crystal  symmetry  system  theory  result
orthorhombic Ti5In3  Cmmm, no. 65  indium-site tin (SnIn) (next to 4 In and 8 Ti), 1-in-12 replacement  r2SCAN meta-GGA  energy of substitution -0.08 eV
monoclinic SbSeCl  C2/m, no. 12  two-dimensional crystal, 1L  HSE06+D3  electron affinity 4.66 eV